According to r²SCAN+rVV10, C2H6 on an a-HfO2 surface with an OH density of 6.7 nm⁻² (molecularly adsorbed at 0.84 per nm²) (remark: one small patch, and a learned potential made the glass) has a shortest nonbonded distance from adsorbate H to surface Hf of 3.18 Å, a largest change in C-H bond length on adsorption of 0.005 Å and a largest change in C-C bond length on adsorption of 0.002 Å.